First-principles data

Q: What does r²SCAN give for Th₅Sn₄ [P6₃/mcm, No. 193]?
A: The permittivity at 633 nm (ε1) is 1.1 and the permittivity at 633 nm (ε2) is 23.

Q: What does r2SCAN+rVV10 shifted to the HSE06 gap give for Rb₂CeSb₂O₆ [C2/m, No. 12]?
A: The onset of direct absorption at 1 per μm is 3.54 eV, the calculated onset above band gap is 0.24 eV, the onset of direct absorption at 10 per μm is 3.67 eV, the direct absorption at 589 nm is 0.00 per μm and the efficiency of an ideal solar cell 0.5 μm thick by direct absorption is 1.1 %.

Task: estimate the r²SCAN result for LaRh₃Sn₂ [Imma, No. 74].
Answer: absorption of a small sphere in water (400 to 700 nm) 18 μm²/μm³ and absorption of a small sphere in water (700 to 1350 nm) 4.4 μm²/μm³

Task: estimate the HSE result for La₂CuTi₃O₁₀ [I4̄m2, No. 119].
Answer: calculated least direct gap 3.61 eV